Calculated properties

r2SCAN meta-GGA run on amorphous In-Ga-O with In:Ga = 3:1, In atom (bonded to 6 O at 2.07 to 2.40 Å), no defects, quench #3 (remark: such values missed their lab check, which had only other elements; a learned potential made the glass) finished: quadrupole coupling constant C_Q of ¹¹⁵In = 205 MHz, asymmetry parameter of the nuclear quadrupole interaction = 0.64
LAK on r²SCAN geometries run on amorphous InGaZnO₄ generated with a cooling rate of 3 K/ps, In atom (bonded to 6 O; 2.81 Å from the defect) at interstitial H (charge +1; as a hydroxyl; nearest metals In at 2.3 Å, Zn at 2.4 Å, Zn at 2.4 Å, Ga at 2.7 Å and In at 2.8 Å) (remark: such values missed their lab check, which had only other elements; a learned potential made the glass; includes a lasting rearrangement of the glass) finished: quadrupole coupling constant C_Q of ¹¹⁵In = -151 MHz
r2SCAN meta-GGA run on amorphous In-Ga-Zn-O (In:Ga:Zn = 2:1:1), In atom (bonded to 4 O at 2.01 to 2.12 Å), no defects, quench #7 (remark: such values missed their lab check, which had only other elements; a learned potential made the glass) finished: quadrupole coupling constant C_Q of ¹¹⁵In = -260 MHz, asymmetry parameter of the nuclear quadrupole interaction = 0.87
r2SCAN meta-GGA run on amorphous In-Zn-O with In:Zn = 1:5, In atom (bonded to 5 O; 3.38 Å from the defect) at interstitial H (charge -1; as H on metal; nearest metals Zn at 1.6 Å, Zn at 1.7 Å, Zn at 2.4 Å, Zn at 2.6 Å and Zn at 3.1 Å) (remark: such values missed their lab check, which had only other elements; a learned potential made the glass; usually not the lowest form at this charge) finished: quadrupole coupling constant C_Q of ¹¹⁵In = -298 MHz, asymmetry parameter of the nuclear quadrupole interaction = 0.74
r2SCAN meta-GGA run on amorphous In-Ga oxide (In:Ga = 1:1), In atom (bonded to 5 O; 3.44 Å from the defect) at an O vacancy holding one H (charge -1; as H on metal; the missing O was bonded to 3 In; nearest metals In at 1.7 Å, In at 1.9 Å, In at 2.4 Å, Ga at 3.4 Å and In at 3.4 Å) (remark: such values missed their lab check, which had only other elements; a learned potential made the glass; metals trap two of the electrons, and in HSE06 such forms are almost never as stable as charge +1) finished: quadrupole coupling constant C_Q of ¹¹⁵In = 325 MHz, asymmetry parameter of the nuclear quadrupole interaction = 0.61
r2SCAN meta-GGA run on amorphous In-Ga-Zn-O (In:Ga:Zn = 5:1:6), In atom (bonded to 4 O; to 5 O without the defect; 2.28 Å from the defect) at an O vacancy (charge 0; the missing O was bonded to 2 In and 2 Zn; nearest metals In at 1.6 Å, Zn at 1.8 Å, Zn at 2.1 Å, In at 2.3 Å and Ga at 3.7 Å) (remark: such values missed their lab check, which had only other elements; a learned potential made the glass) finished: quadrupole coupling constant C_Q of ¹¹⁵In = 221 MHz, asymmetry parameter of the nuclear quadrupole interaction = 0.58
LAK on r²SCAN geometries run on amorphous In-Zn-O with In:Zn = 1:2, In atom (bonded to 6 O; to 5 O without the defect; 2.41 Å from the defect) at interstitial H (charge +1; as a hydroxyl; nearest metals Zn at 2.3 Å, Zn at 2.4 Å, In at 2.4 Å, Zn at 2.4 Å and In at 2.8 Å) (remark: such values missed their lab check, which had only other elements; a learned potential made the glass) finished: quadrupole coupling constant C_Q of ¹¹⁵In = 175 MHz
HSE06 on r²SCAN geometries run on amorphous In-Zn-O with In:Zn = 2:1, In atom (bonded to 6 O at 2.07 to 2.27 Å), no defects, quench #2 (remark: such values missed their lab check, which had only other elements; a learned potential made the glass) finished: quadrupole coupling constant C_Q of ¹¹⁵In = -182 MHz
LAK on r²SCAN geometries run on amorphous In-Zn oxide (In:Zn = 1:3), In atom (bonded to 5 O; 3.69 Å from the defect) (the lower in coupling of 2 such) at an O vacancy holding one H (charge -1; as H on metal; the missing O was bonded to 1 In and 3 Zn; nearest metals Zn at 1.5 Å, Zn at 1.7 Å, Zn at 1.8 Å, Zn at 2.6 Å and Zn at 2.9 Å) (remark: such values missed their lab check, which had only other elements; a learned potential made the glass; metals trap two of the electrons, and in HSE06 such forms are almost never as stable as charge +1) finished: quadrupole coupling constant C_Q of ¹¹⁵In = -287 MHz
LAK on r²SCAN geometries run on amorphous In-Ga-Zn-O (In:Ga:Zn = 3:1:1), In atom (bonded to 6 O; to 5 O without the defect; 2.73 Å from the defect) at interstitial H (charge -1; as a hydroxyl; nearest metals In at 2.7 Å, In at 2.7 Å, In at 3.0 Å, In at 3.3 Å and In at 3.5 Å) (remark: such values missed their lab check, which had only other elements; a learned potential made the glass; it may ionize in a larger cell; metals trap two of the electrons, and in HSE06 such forms are almost never as stable as charge +1; the sign means little, as η is near 1) finished: quadrupole coupling constant C_Q of ¹¹⁵In = 236 MHz
r2SCAN meta-GGA run on amorphous In-Ga-Zn-O (In:Ga:Zn = 2:1:3), In atom (bonded to 5 O; 3.24 Å from the defect) at an O vacancy holding one H (charge -1; as H on metal; the missing O was bonded to 2 In and 2 Zn; nearest metals Zn at 1.9 Å, In at 1.9 Å, Zn at 2.3 Å, In at 2.6 Å and Zn at 3.7 Å) (remark: such values missed their lab check, which had only other elements; a learned potential made the glass; it may ionize in a larger cell; metals trap two of the electrons, and in HSE06 such forms are almost never as stable as charge +1) finished: quadrupole coupling constant C_Q of ¹¹⁵In = -287 MHz, asymmetry parameter of the nuclear quadrupole interaction = 0.69
LAK on r²SCAN geometries run on amorphous In-Ga-Zn-O (In:Ga:Zn = 4:1:1), In atom (bonded to 5 O; to 6 O without the defect; 2.82 Å from the defect) at interstitial H (charge +1; as a hydroxyl; nearest metals In at 2.6 Å, Zn at 2.6 Å, In at 2.7 Å, In at 2.8 Å and Ga at 3.2 Å) (remark: such values missed their lab check, which had only other elements; a learned potential made the glass) finished: quadrupole coupling constant C_Q of ¹¹⁵In = 221 MHz
r2SCAN meta-GGA run on amorphous In-Ga-Zn-O (In:Ga:Zn = 2:2:1), In atom (bonded to 5 O; 3.75 Å from the defect) at interstitial H (charge -1; as H on metal; nearest metals In at 1.8 Å, Ga at 2.7 Å, In at 2.9 Å, Ga at 3.3 Å and Ga at 3.7 Å) (remark: such values missed their lab check, which had only other elements; a learned potential made the glass; usually not the lowest form at this charge; includes a lasting rearrangement of the glass) finished: quadrupole coupling constant C_Q of ¹¹⁵In = 141 MHz, asymmetry parameter of the nuclear quadrupole interaction = 0.86
HSE06 on r²SCAN geometries run on amorphous In-Ga-Zn oxide (In:Ga:Zn = 1:1:2), In atom (bonded to 5 O; 3.47 Å from the defect) at an O vacancy holding one H (charge +1; as H on metal; the missing O was bonded to 1 In and 2 Zn; nearest metals Zn at 1.8 Å, Zn at 1.9 Å, In at 2.8 Å, Zn at 2.8 Å and Zn at 3.3 Å) (remark: such values missed their lab check, which had only other elements; a learned potential made the glass) finished: quadrupole coupling constant C_Q of ¹¹⁵In = 324 MHz
LAK on r²SCAN geometries run on amorphous In-Zn oxide (In:Zn = 1:1), In atom (bonded to 6 O at 2.15 to 2.23 Å), defect-free, quenched sample 3 (remark: such values missed their lab check, which had only other elements; a learned potential made the glass) finished: quadrupole coupling constant C_Q of ¹¹⁵In = -107 MHz
LAK on r²SCAN geometries run on amorphous In-Ga-Zn-O (In:Ga:Zn = 10:1:1), In atom (bonded to 5 O; to 6 O without the defect; 2.33 Å from the defect) at an O vacancy (charge 0; the missing O was bonded to 3 In; nearest metals In at 2.0 Å, In at 2.1 Å, In at 2.3 Å, In at 2.9 Å and Zn at 3.2 Å) (remark: such values missed their lab check, which had only other elements; a learned potential made the glass; it may ionize in a larger cell) finished: quadrupole coupling constant C_Q of ¹¹⁵In = -222 MHz
LAK on r²SCAN geometries run on In₂O₃ with an amorphous structure, In atom (bonded to 5 O at 2.04 to 2.20 Å), no defects, quench #1 (remark: such values missed their lab check, which had only other elements; a learned potential made the glass) finished: quadrupole coupling constant C_Q of ¹¹⁵In = -226 MHz
r2SCAN meta-GGA run on amorphous In-Ga-Zn oxide (In:Ga:Zn = 5:1:3), In atom (bonded to 5 O; 3.33 Å from the defect) at interstitial H (charge +1; as a hydroxyl; nearest metals In at 2.5 Å, In at 2.6 Å, In at 2.7 Å, In at 2.7 Å and In at 3.0 Å) (remark: such values missed their lab check, which had only other elements; a learned potential made the glass; the sign means little, as η is near 1) finished: quadrupole coupling constant C_Q of ¹¹⁵In = -217 MHz, asymmetry parameter of the nuclear quadrupole interaction = 0.90
r2SCAN meta-GGA run on amorphous In-Ga-Zn-O (In:Ga:Zn = 4:2:3), In atom (bonded to 5 O; 3.35 Å from the defect) at an O vacancy holding one H (charge -1; as H on metal; the missing O was bonded to 3 In; nearest metals In at 1.4 Å, In at 2.1 Å, In at 2.3 Å, Zn at 2.9 Å and Zn at 3.3 Å) (remark: such values missed their lab check, which had only other elements; a learned potential made the glass; it may ionize in a larger cell; metals trap two of the electrons, and in HSE06 such forms are almost never as stable as charge +1) finished: quadrupole coupling constant C_Q of ¹¹⁵In = 127 MHz, asymmetry parameter of the nuclear quadrupole interaction = 0.74
HSE06 on r²SCAN geometries run on amorphous In-Ga-Zn-O (In:Ga:Zn = 1:3:6), In atom (bonded to 5 O; 3.81 Å from the defect) at an O vacancy holding one H (charge -1; as H on metal; the missing O was bonded to 1 Ga and 3 Zn; nearest metals Zn at 1.4 Å, Zn at 1.4 Å, Zn at 1.6 Å, Zn at 3.4 Å and Zn at 3.4 Å) (remark: such values missed their lab check, which had only other elements; a learned potential made the glass; metals trap two of the electrons, and in HSE06 such forms are almost never as stable as charge +1) finished: quadrupole coupling constant C_Q of ¹¹⁵In = 227 MHz
r²SCAN with semicore states run on amorphous In-Ga-Zn-O (In:Ga:Zn = 2:3:1), In atom (bonded to 5 O at 2.04 to 2.25 Å), no defects, quench #2 (remark: such values missed their lab check, which had only other elements; a learned potential made the glass) finished: quadrupole coupling constant C_Q of ¹¹⁵In = 157 MHz
HSE06 on r²SCAN geometries run on amorphous In-Ga-Zn-O (In:Ga:Zn = 1:1:4), In atom (bonded to 5 O; to 6 O without the defect; 2.55 Å from the defect) at an O vacancy (charge +2; the missing O was bonded to 1 In and 3 Zn; nearest metals Zn at 2.4 Å, Zn at 2.4 Å, Zn at 2.4 Å, In at 2.6 Å and Zn at 3.1 Å) (remark: such values missed their lab check, which had only other elements; a learned potential made the glass; includes a lasting rearrangement of the glass; the sign means little, as η is near 1) finished: quadrupole coupling constant C_Q of ¹¹⁵In = 158 MHz
HSE06 on r²SCAN geometries run on amorphous In-Ga-Zn oxide (In:Ga:Zn = 2:1:2), In atom (bonded to 6 O; 3.28 Å from the defect) at an O vacancy (charge +2; the missing O was bonded to 3 In and 1 Zn; nearest metals In at 2.1 Å, Zn at 2.1 Å, In at 2.3 Å, In at 2.7 Å and In at 3.3 Å) (remark: such values missed their lab check, which had only other elements; a learned potential made the glass) finished: quadrupole coupling constant C_Q of ¹¹⁵In = -244 MHz